DFT results

| Formula | Space group | Theory | Remark | Result |
|---|---|---|---|---|
| monoclinic Ni3O5B | #10 | r2SCAN+U | metallic, and in good metals electrons carry most of the heat | ratio of bulk to shear moduli (K/G) 2.53; longitudinal wave speed c_L 7.38 km s⁻¹; shear sound velocity 3.76 km s⁻¹; mean acoustic wave velocity 4.21 km s⁻¹; characteristic Debye temperature Θ 600 K; minimum phonon thermal conductivity 1.9 W m-1 K-1 |
| rhombohedral VTa2C2 | #166 | r2SCAN | - | V/N 12 Å^3/atom |
| YbFeO4 | I41/amd | r2SCAN+U | - | magnetic polarization J 0.31 T; DOS spin polarization at E_F 100 % |
| triclinic Nb6SI9 | #2 | r2SCAN+rVV10 | - | hole effective density of states (Nv) at 300 K 1e+20 cm⁻³; VB1–VB2 splitting in the spin channel of the VBM 0.00 eV; energy distance to the opposite-spin VBM 0.01 eV |
| orthorhombic AgRb2BrF3 | #38 | r2SCAN | - | ΔH_f -2.0 eV atom⁻¹ |
| Sr2Ca2Ag15 | R-3m | r2SCAN | - | real permittivity ε′ at 633 nm -13; imaginary part of the relative permittivity at 633 nm 6.4 |
| tetragonal AgCoSc2 | #123 | r2SCAN | - | ΔH_f -0.3 eV atom⁻¹ |
| Pt12In3Ga | P4/mmm | r2SCAN | - | ε″ (interband, 3 eV) 14; ε″ (interband, 5 eV) 7.4 |